Calculations on tetrakis(dimethylamido)hafnium adsorbed on a full inhibitor layer of C6H6 (bound by C6H6 → C6H5* + ½ H2; 2.7 per nm²) on clean W(110) (A = 1.48 nm², P = 10 Pa) with transition-state theory on rev-vdW-DF2//r²SCAN+rVV10 (remark: not checked against measurements; with estimated vibrations) yield a common logarithm of the fraction of sites occupied by the intact molecule at equilibrium at 250 °C, disregarding reactions of -8.5.
Calculations on the elementary step BH<sub>3</sub>* → BH<sub>2</sub>* + H* on Cl-covered Rh(111) with 7.0 preadsorbed Cl atoms per nm² (supercell area of 1.01 nm²) with rev-vdW-DF2 (remark: this method missed its lab check on clean surfaces' barriers) yield a forward barrier E<sub>a</sub>,fwd, referenced to the adsorbed reactant of 0.04 eV, a reverse barrier referenced to the products adsorbed separately of 0.36 eV and a transition-state energy relative to that on the clean surface, both referenced to the gas phase of 1.17 eV.
Calculations on gaseous TiF⁺ (triplet, cation of: titanium monofluoride) with B2GP-PLYP-D3(BJ)//ωB97X-D3(BJ) (remark: the singlet is spin-contaminated, so the true gap is probably about twice this) yield a singlet–triplet electronic energy gap (E<sub>S</sub> − E<sub>T</sub>) of 0.41 eV.
Calculations on an O atom (bonded to 3 In and 1 Zn; 3.03 Å from the defect) at an O vacancy holding one H (charge -1; as H on metal; the missing O was bonded to 3 In; nearest metals In at 2.0 Å, In at 2.2 Å, In at 2.3 Å, Ga at 3.2 Å and Zn at 3.6 Å) in InGaZnO<sub>4</sub> in a low-density amorphous state at 4.75 g/cm³ with r2SCAN meta-GGA (remark: not checked against measurements; a learned potential made the glass; it may ionize in a larger cell; metals trap two of the electrons, and in HSE06 such forms are almost never as stable as charge +1; without the cell's charged background, about 0.2 eV higher per unit of positive charge; with the core hole its sign may differ) yield an initial-state chemical shift of the O 1s binding energy from its mean in the defect-free film of 0.14 eV and an initial-state contribution to the O 1s binding energy shift, referenced to the same atom with no defect present of 0.03 eV.
Calculations on m-phase HfO<sub>2</sub> (P21/c) containing silicon at 3.12% and tin at 3.12% of all cations (stress-free, Hf<sub>30</sub>SiSnO<sub>64</sub> SQS supercell, one configuration) with r²SCAN+rVV10 yield an average Born effective charge of Si of 4.32 e, an average Born effective charge of Hf of 5.11 e, an average Born effective charge of Sn of 4.49 e and an average Born effective charge of O of -2.53 e.
With RPA+rSE@PBEsol//r²SCAN+rVV10, we obtain for MoO<sub>2</sub>Cl<sub>2</sub> adsorbed on silicon (100)-(2×1) terminated with one H per dimer atom (intact molecule, surface coverage 0.85 nm^-2) (remark: not checked against measurements; at best metastable, as a reacted form is lower in r2SCAN+rVV10) an adsorption energy E<sub>ads</sub> (negative = exothermic) of -0.52 eV.
Calculations on the reaction HfCl3* → HfCl2* + Cl* (further dissociation; following HfCl4 → HfCl3* + Cl*; the grafted Hf is bonded to three O of the surface) on bare Al<sub>2</sub>O<sub>3</sub>(0001) (α phase) (1.37 nm² supercell) with ωB97M-V//r²SCAN+rVV10 (remark: not checked against measurements; a lower path may exist) yield an E<sub>a</sub> (relative to the path's starting point) of 2.60 eV and a reverse barrier of 0.93 eV.
Calculations on a Cl atom (in Cl3Ti; bonded to Ti, and to Ti of the surface) of the adsorbed product of the step O-H* + TiCl4 → O-TiCl3* + HCl on hydroxyl-covered anatase TiO<sub>2</sub>(001) with a terminal OH density of 4.7 × 10¹⁴ cm⁻² (θ = 0.78 nm⁻²) with HSE06 ΔSCF on r²SCAN+rVV10 geometries (remark: its lab check passed, but had no case like this; the real surface's full reconstruction is left out; the product may have lower forms) yield a Cl 2p3/2 core-level binding energy (CLBE, from the surface's pre-adsorption vacuum level, aligned to one measured peak) of 204.30 eV.
Calculations on rock-salt MgO with 2 Be for Mg in 16 formula units (one quasi-random cell, (001) film at +1% biaxial strain, space group P1) with HSE06 on r²SCAN+rVV10 geometries (remark: not checked against measurements) yield a theoretical energy band gap of 6.31 eV.
With HSE06 on r²SCAN+rVV10 geometries, we obtain for the HfSe<sub>2</sub>/Ga<sub>2</sub>Se<sub>3</sub> heterobilayer with polar α-In<sub>2</sub>Se<sub>3</sub>-type Ga<sub>2</sub>Se<sub>3</sub> (1×1/1×1 stacking, polar layer strained to match, polarization pointing toward HfSe<sub>2</sub> on its tetrahedral side) (remark: not checked against measurements) a VBO (HfSe<sub>2</sub> − polar layer) of -0.869 eV, an E<sub>v</sub> of HfSe<sub>2</sub> (vacuum level below the polar layer set to zero) of -7.435 eV, an E<sub>CBM</sub>(HfSe<sub>2</sub>) − E<sub>CBM</sub>(polar layer) of -1.499 eV and a lowest conduction-band energy of HfSe<sub>2</sub> referred to the vacuum on the polar-layer side of the heterostructure of -6.158 eV.
With r2SCAN meta-GGA, we obtain for a single interstitial Li atom in a-LaAlO<sub>3</sub> (total charge +1, sample mean over the set of cells) (remark: not checked against measurements; a learned potential made the glass) an overall barrier to travel 10 Å from the most stable position of 1.65 eV.
Calculations on a Zn atom (bonded to 4 O; 3.75 Å from the defect) at an O vacancy (charge +2; the missing O was bonded to 3 Ga; nearest metals Ga at 2.3 Å, Ga at 2.6 Å, Ga at 2.8 Å, Ga at 2.8 Å and Zn at 2.9 Å) in amorphous In-Ga-Zn-O (In:Ga:Zn = 1:3:2) with r2SCAN meta-GGA (remark: such values missed their lab check; a learned potential made the glass) yield a ⁶⁷Zn C_Q of 16.6 MHz and an asymmetry parameter η of the electric field gradient tensor of 0.11.
With RPBE//rev-vdW-DF2, we obtain for CH<sub>3</sub>CHC adsorbed on the Si-terminated TaSi<sub>2</sub>(10-12) surface (remark: the same calculation in rev-vdW-DF2 missed its lab check) a ΔE<sub>form</sub> (ref. CH<sub>4</sub>(g) and H<sub>2</sub>(g)) of 3.31 eV.
With r²SCAN+rVV10, we obtain for an N dangling bond (backed by two Si and one Ga) near the interface of Si<sub>3</sub>N<sub>4</sub> on the polar faces of GaN (1.3 Å into the amorphous Si3N4 from interface 1, the Ga face, (0001), of GaN against Si3N4, total charge 0, reaction: N• + H2 → N-H + H) (remark: one path at one site in one model; the H2 is bound to the site; the released atom ends up bonded, not free; a doubtful saddle; no saddle lies above both ends; not checked against measurements) a reverse barrier of 0.42 eV.
With RPBE, we obtain for P substituting for Co at the coincidence interface of Si-terminated CoSi2(111) with N-terminated WC-type TaN(0001) (A = 0.86 nm² per solute, coincidence lattice of 7:12 surface meshes, azimuthal rotation 10.9°, TaN strained by -2.2% and -2.2%) (remark: not checked against measurements; an idealized interface, with no sites tried inside the TaN; a lower structure may exist; the clean interface may be only metastable) a solute segregation energy to the energetically preferred site from a substitutional site in bulk CoSi<sub>2</sub> (negative if bound) of -0.42 eV.
Calculations on gaseous SnMe3(OAc) with PBE0-D3(BJ) yield a Sn-C internuclear separation (center-ligand) of 2.130 Å, a r<sub>min</sub>(Sn–O), centre to ligand of 2.068 Å, a longest Sn–O distance from central atom to ligand of 2.781 Å, an IAO atomic charge at the Sn centre of 1.37 e and a QTAIM charge on the central Sn of 1.80 e.